Within r2SCAN ΔSCF on r2SCAN+rVV10 geometries, an I atom (bonded to Ti of the surface; one of 4 alike) of reacted SiI4 (split into Si (on Si and Ti) and 4 × I (on Ti)) on bare (001) surface of C54-TiSi₂ (adsorbed at an areal density of 0.64/nm²) (remark: its lab check passed, but had no case like this; the thin slab distorts; the surface is metastable, as it has a lower form; other products may be lower) is found to have an I 3d5/2 binding energy (referenced to the Fermi level, calibrated to one measured line) of 618.74 eV.
An N atom (in C11H24HfN3; bonded to H, 2 C and Hf; donating an H bond to O) of reacted HfCp(NMe2)3 (turned into C11H24HfN3 (with H from the slab, on Hf and O)) on (001)-oriented monoclinic HfO₂ after surface hydroxylation (7.6 × 10¹⁴ OH/cm² in bridging sites) (adsorbed at an areal density of 0.95/nm²) was studied in HSE06 ΔSCF on r2SCAN+rVV10 geometries (remark: not checked against measurements; other products may be lower), where its core-level shift of N 1s, referenced to N bonded to 2 C and Hf in isolated HfCp(NMe2)3, mean of 3 such atoms equals 2.18 eV.
Cd(H₂O)₇²⁺ + Br⁻ = CdBr(H₂O)₅⁺ + 2 H₂O (aqueous) was studied in DLPNO-CCSD(T)/CBS//B3LYP-D4 plus ωB97M-V/SMD solvation with no outer waters (remark: the same calculation in ωB97M-V/SMD missed its lab check; the method's mean absolute error on like measurements is 9.5 log units), where its log10 of the association constant at 25 °C equals 12.4.
The reaction AsH3(g) + Cl* → AsH2* + HCl(g) (exchange with a surface group; the two bonds swap partners) at a surface Ge atom on Cl/Ge(110) (lateral cell area of 1.36 nm²) was studied in HSE06-D3(BJ)//r2SCAN+rVV10 (remark: not checked against measurements; includes the strain of a crowded layer), where its adsorption energy before reaction (negative if bound) equals -0.20 eV, its net reaction energy including product desorption, from separated reactants to separated products equals -0.23 eV, its energy change from separated reactants to products still adsorbed on the surface equals -0.46 eV and its energy needed to release the adsorbed product into the gas phase equals 0.23 eV.
Within RPBE//r2SCAN+rVV10, the reaction Al(dmae)3* → Al vacancy + Al(dmae)3(g) (dmae = 2-dimethylaminoethoxide) at a top Al atom (originally bonded to 3 F and 3 O) on fluorinated α-Al2O3(0001), with 10.2 F per nm² (in a rebuilt form of the surface, 1.37 nm² cell) (remark: not checked against measurements; the surface has many rebuilt forms, and lower ones may exist) is found to have a ΔE_des of the etch product of 2.27 eV.
the aqueous cleavage of the Si-Ge bond of SiH3-GeH3 (a cluster model of SiGe) by water (helped by H3PO4) (3 further explicit waters, etchant at 1 mol/L, direct path with no adduct) was studied in ωB97M-V/SMD//B3LYP-D4 (remark: this method missed its lab check; ωB97M-V's barriers for Ge and SiGe are far above those from measured etch rates), where its Δ‡G at 25 °C (greatest increase from the reactants or any preceding local minimum) equals 120.1 kJ mol⁻¹, its log10 of the Eyring rate constant per bond (s⁻¹) at 25 °C and 1 M etchant equals -8.2 and its log10 k_Eyring (second order, per bond, k in L mol⁻¹ s⁻¹, dilute limit, 25 °C) equals -8.2.
Within a mean-field microkinetic model on optB88-vdW//rev-vdW-DF2 (worse than guessing on published processes), thermal ALD of RuAl on Al/Ru-terminated RuAl(110) from Ru(dmbd)(CO)3, then AlH3(N(CH3)3) (doses: 10 Pa for 2 s then 100 Pa for 10 s, with 5 s purges, dmbd: 2,3-dimethylbutadiene) (remark: this model missed its lab check; the model has no sink for the precursor's carbon, so any that stays limits growth; the cycles deposit an excess of the co-reactant's metal, with solid Al2O3 favoured; the co-reactant alone keeps depositing its own metal) is found to have a net Al growth per cycle at 100 °C of 4.6e+06 atoms/nm² and a net Ru growth per cycle at 100 °C of 0.00 atoms/nm².
Within DFT (r2SCAN), substitution of Si by S at the coincidence interface formed by the Si-terminated (111) surface of NiSi₂ and the Ta-terminated (0001) surface of WC-type TaN (minimum-energy site, areal solute density 1/0.88 nm⁻², commensurate 7:12 surface cells, θ = 10.9°, ε(TaN) = -1%, -1%) (remark: an idealized interface, with no sites tried inside the TaN) is found to have a shortest S–Ni interatomic distance involving the solute of 2.22 Å, a shortest S–Ta interatomic distance involving the solute of 2.33 Å, a shortest S–Si interatomic distance involving the solute of 2.57 Å, a Q_Bader(S solute) of -1.07 e and a Voronoi volume of the S solute of 14.4 Å3.
Within r2SCAN with half a core hole, the mean spectrum of 8 random O atoms in amorphous In-Ga oxide (In:Ga = 2:1) (defect-free, quenched sample 2, 1 eV broadening, energy scale calibrated to ZnO's measured peak) (remark: not checked against measurements; a learned potential made the glass) is found to have a σ_peak (O K-edge absorption, 1st of 2 peaks) of 0.93 Mb and an oxygen K-edge photoabsorption cross section at peak 2 of 2 of 0.90 Mb.
An O atom (bonded to 2 In and 1 Ga; to 3 In and 1 Ga without the defect; 2.55 Å from the defect) at an O vacancy (charge +2; the missing O was bonded to 3 In and 1 Ga; nearest metals In at 2.3 Å, In at 2.3 Å, Ga at 2.5 Å, In at 2.9 Å and Ga at 3.6 Å) in a-InGaO (In:Ga = 1:2) was studied in DFT (r2SCAN) (remark: not checked against measurements; a learned potential made the glass; includes a lasting rearrangement of the glass; without the cell's charged background, about 0.2 eV higher per unit of positive charge; with the core hole its sign may differ), where its initial-state chemical shift of the O 1s binding energy from its mean in the defect-free film equals 0.01 eV and its ΔEB(O 1s, initial state) with respect to the same site in the defect-free cell equals 0.33 eV.
Within r2SCAN+rVV10, the ligand transfer F* + SiHCl(CH3)2 → H* + SiFCl(CH3)2, which hands H to a top Si atom (originally bonded to 3 O and 1 F) on amorphous SiO2 with 4.1 F per nm² (1.45 nm² cell) (remark: not checked against measurements; one patch of a glass that a learned potential made; the surface is metastable, as it has a lower form) is found to have an adsorption energy before reaction (negative if bound) of -0.50 eV, a reaction energy ΔE = E(separated products) − E(separated reactants) of -0.01 eV, a reaction energy with products still adsorbed, relative to the separated reactants of -0.45 eV and an energy of the desorbed gaseous product relative to its adsorbed state of 0.43 eV.
Within binary-encounter-Bethe (BEB) theory on Hartree-Fock orbitals with an ωB97M-V threshold, gaseous AlBr2 (name: aluminium dibromide) (remark: this method missed its lab check) is found to have a peak value of the total electron ionisation cross-section Q_ion of 11.0 Å².
An O atom (bonded to 3 Ga; 2.47 Å from the defect) at an O vacancy (charge +2; the missing O was bonded to 3 Ga; nearest metals Ga at 2.3 Å, Ga at 2.3 Å, Ga at 2.9 Å, Ga at 3.0 Å and Zn at 3.3 Å) in a-GaZnO (Ga:Zn = 5:1) was studied in HSE06 on r2SCAN geometries (remark: such values missed their lab check; a learned potential made the glass; includes a lasting rearrangement of the glass), where its ¹⁷O quadrupolar coupling constant C_Q equals 6.01 MHz.
the protonolysis reaction Ga(CH₃)₃ + (CH₃)₃CNH₂ → Ga((CH₃)₃CNH)(CH₃)₂ + CH₄ in the gas phase was studied in transition-state theory with Eckart tunneling on ωB97M-V//ωB97X-D3(BJ) (remark: this method missed its lab check on rates), where its log10 of the bimolecular rate constant in cm³/(molecule·s) at 100 °C (high-pressure limit) equals -23.5, its log10 of the bimolecular rate constant in cm³/(molecule·s) at 200 °C (high-pressure limit) equals -21.9, its log10 of the bimolecular rate constant in cm³/(molecule·s) at 300 °C (high-pressure limit) equals -20.7 and its log10 of the bimolecular rate constant in cm³/(molecule·s) at 400 °C (high-pressure limit) equals -19.8.
Within r2SCAN on HSE06 geometries, F on N's site next to P on N's site in wurtzite GaN (P63mc) (charge +1, spin 1/2, about C1 symmetry, nucleus: Ga with 3 N at 1.91 to 1.94 Å, 2.96 Å from the atom with the most spin) (remark: this charge is never the stable one; the isotropic part lacks core polarization; in a test radical the isotropic part was over 25% off the all-electron value) is found to have a ⁶⁹Ga isotropic hyperfine coupling of 378 MHz and a Ga-69 dipolar hyperfine constant A_dip (A∥ = A_iso + 2A_dip) of 39.6 MHz.
Within LC-ωPBE-D3(BJ)/SMD//B3LYP-D4, the aqueous cleavage of the Sn-O bond of Sn(OH)3-OSn(OH)3 (a cluster model of SnO2) by H3PO4 (2 further explicit waters, etchant at 1 mol/L, a path on which the metal first binds the new group) (remark: this method missed its lab check; no saddle was found, so a constrained structure stands in for it; includes the metal's uptake of water; the metal may hold too few waters; forms with a further bridge, which can be much lower, were left out) is found to have a free energy of the second transition state (formation of the Sn–O bond) relative to the isolated reactants at 25 °C of -100.1 kJ mol⁻¹ and a G_rel of the 3rd TS (Sn-O bond-breaking step, T = 25 °C, zero at isolated reactants) of -66.7 kJ mol⁻¹.
Within DD-r2SCAN, Li substituting for Ga neighboring Si substituting for Ga in beta-gallium sesquioxide (global-minimum configuration found for each charge state) (remark: not checked against measurements) is found to have a relaxation volume in charge state 0 of -2.7 Å3.
an extra Hf atom in amorphous InGaZnO4 (charge +4, mean over cells) was studied in DFT (r2SCAN) (remark: a learned potential made the glass), where its Bader charge of Hf at the start of migration equals 2.73 e, its total spin magnetic moment at the initial NEB endpoint equals 0.0 μB, its closest-atom distance from Hf at the starting site for migration equals 2.01 Å and its elastic strain energy of the glass network at the start of migration equals 7.22 eV.
Within harmonic transition-state theory on optB88-vdW//rev-vdW-DF2, the dissociation of adsorbed MoCl₄ into adsorbed MoCl₃ and Cl on NH-precovered Mo(321) (12.6 NH per nm²) (lateral cell area: 1.11 nm²) (remark: the same calculation in rev-vdW-DF2 missed its lab check on clean surfaces' barriers; it may split as it lands; may be too fast, as any rise to the separated fragments isn't counted) is found to have a log10 of the forward rate constant in s⁻¹ at 200 °C of 2.2, a log10 of the forward rate constant in s⁻¹ at 300 °C of 4.1 and a log10 of the forward rate constant in s⁻¹ at 400 °C of 5.3.
aqueous [GeCl2(H2O)] (trigonal pyramidal, singlet) was studied in B3LYP-D4/C-PCM with no outer waters, where its O–H bond length for the most positively charged H equals 0.975 Å, its ZPVE equals 69.9 kJ mol⁻¹ and its coordination number of the Ge center equals 3.
An O atom (bonded to 1 Ga and 2 Zn; 2.50 Å from the defect) at interstitial H (charge +1; as a hydroxyl; nearest metals Ga at 2.4 Å, Zn at 2.6 Å, Ga at 3.2 Å, Zn at 3.4 Å and Zn at 3.6 Å) in a-GaZnO (Ga:Zn = 1:1) was studied in DFT (r2SCAN) (remark: such values missed their lab check; a learned potential made the glass; includes a lasting rearrangement of the glass), where its ¹⁷O quadrupolar coupling constant C_Q equals 3.97 MHz and its quadrupolar asymmetry parameter ηQ equals 0.57.
a single Ru adatom at a triangular-microfacet step edge (B step) on the (0001) face of Re was studied in transition-state theory on RPBE with r2SCAN+rVV10's prefactor (remark: the same calculation in r2SCAN+rVV10 missed its lab check on barriers), where its jump rate per path over the step edge to the lower terrace at 25 °C equals 33 s⁻¹, its jump rate per path over the step edge to the lower terrace at 100 °C equals 5400 s⁻¹, its jump rate per path over the step edge to the lower terrace at 250 °C equals 1.8e+06 s⁻¹ and its jump rate per path over the step edge to the lower terrace at 400 °C equals 4.6e+07 s⁻¹.
Within r2SCAN+rVV10 + harmonic transition-state theory on rescaled rev-vdW-DF2 geometries and vibrations, outward diffusion of O at the Si/Ti-terminated TiSi(210) surface (axes b < c < a, the most weakly bound atom of an adsorbed layer of 10.3 O atoms/nm² (10 per cell), with the others left on the surface, from its most stable site up to 2.15 Å deep to that on the surface) (remark: not checked against measurements) is found to have a log₁₀ k (T = 200 °C, k in s⁻¹) of 1.4, a log₁₀ k (T = 300 °C, k in s⁻¹) of 3.5 and a log₁₀ k (T = 400 °C, k in s⁻¹) of 4.9.
Within HSE06-D3(BJ)//r2SCAN+rVV10, the etch reaction ScF3(s) + 2 Htfac(g) → ScF(tfac)2(g) + 2 HF(g) (tfac = trifluoroacetylacetonate) of ScF₃ bulk (Pm-3m) (remark: only r2SCAN+rVV10 has a lab check's verdict) is found to have an overall energy of reaction per atom etched of 2.45 eV.